| crystal | symmetry | functional | v$_F$ (rms) [10⁵ m/s] | ħω_p,a [eV] | plasma frequency ω$_p$ along b [eV] | ħω_p,c [eV] |
|---|---|---|---|---|---|---|
| Sr-Gd-Rh compound SrGdRh$_4$ | F-43m, cubic | DFT-r2SCAN | 4.46 | 4.45 | 4.45 | 4.45 |